First-principles data

TiCe6Si2S14 (P3) by r2SCAN meta-GGA → Ti magnetic moment 1.08 Bohr magnetons
PtEuBa2O6 (Fm-3m) by r2SCAN meta-GGA → Eu magnetic moment 5.89 Bohr magnetons, Pt magnetic moment -0.34 Bohr magnetons, O magnetic moment -0.11 Bohr magnetons
Nb6MoCo (I4/mmm) by r2SCAN meta-GGA → Mo magnetic moment 0.07 Bohr magnetons, Co magnetic moment 1.51 Bohr magnetons
GaPdZr6 (Pm-3) by r2SCAN meta-GGA → Zr magnetic moment 0.03 Bohr magnetons